{"formula": "BaAl2TiO6", "sg": "#123", "xc": "PBE", "volume per atom [Å^3/atom]": 10.5}
{"formula": "RbHgCl3", "sg": "#221", "xc": "r²SCAN", "volume per atom [Å^3/atom]": 29.7}
{"formula": "In2GeSiO7", "sg": "#6", "case": "on the lattice of Y2GeSiO7", "xc": "PBE", "calculated minimum direct energy gap [eV]": 1.484}
{"formula": "W2S3Se", "case": "2D form", "xc": "HSE06", "calculated minimum direct energy gap [eV]": 2.188}
{"formula": "Ca3SiSe", "sg": "#74", "case": "-3% biaxial strain in the (001) plane, other dimensions held", "xc": "r²SCAN", "m_e* [m0]": 0.57}
{"formula": "ScGa2AlN4", "sg": "Pm", "case": "-2% uniaxial strain along [010]", "xc": "PBE", "remark": "doubtful", "hole effective mass (harmonic mean over directions) [m0]": 0.589}
{"formula": "Si2O3H2", "sg": "#148", "case": "-1.2% uniaxial strain along [0001]", "xc": "HSE06@PBE", "calculated bandgap [eV]": 8.09}
{"formula": "Nb4Pd3P8", "sg": "P-4m2", "case": "at 3 GPa", "xc": "PBE", "calculated bandgap [eV]": 0.00}
{"formula": "Li2TaNbO6", "sg": "#83", "case": "at 1.5 GPa", "xc": "PBE", "volume change [%]": -1.012}
{"formula": "Ba3ZrTi2O9", "sg": "Pmm2", "case": "at 3 GPa", "xc": "PBEsol", "volume per atom [Å^3/atom]": 13.2}
{"formula": "Nb3NiZn", "sg": "I4mm", "case": "-0.8% uniaxial strain along [100]", "xc": "PBE", "density of electronic states g(E) within roughly 0.2 eV on either side of the Fermi level [states/eV per atom]": 0.705, "strain energy E_s [meV atom⁻¹]": 0.448, "axial stress under uniaxial loading (tensile positive) [GPa]": -0.946}
{"formula": "BaSrZr2O6", "sg": "#38", "xc": "rigid-ion Morse (force field)", "remark": "doubtful", "lowest ω_opt(Γ) (< 0 if imaginary) [1/cm]": 75.84}
{"formula": "8H-silicon carbide", "case": "-0.8% uniaxial strain along [1-100]", "xc": "PBE", "average Poisson strain [%]": 0.117}
{"formula": "Sr3FeN3", "sg": "#176", "case": "on the lattice of Ba3FeN3", "xc": "LDA", "magnetization M [μ_B/atom]": 0.00}
{"formula": "Sb2SeTe2", "case": "sheet", "xc": "PBE", "m_e* [m0]": 0.10}
{"formula": "Bi3MnWO9", "sg": "P21", "xc": "PBE+U", "volume per atom [Å^3/atom]": 14.0}